- unsupported (-111) nanosheet comprising 6 cationic layers of m-HfO2 (P21/c), clean film with 2 Dy on the Hf sublattice and 1 O vacancy per cell (A = 44 Å²), Dy in the cation layer nearest the vacuum: r2SCAN+rVV10 (remark: not checked against measurements) ⟨ECoN⟩ of Dy 5.45, average Dy bond length 2.250 Å, mean Dy Bader charge 2.11 e, d_min(Dy–Dy) 3.48 Å, shortest Dy–V_O distance 2.12 Å, bond-vector change averaged over bonds far from the dopants 0.01 Å